r2SCAN meta-GGA gives NaCaPd8Al2 (#129) a formation energy of -0.57 eV per atom.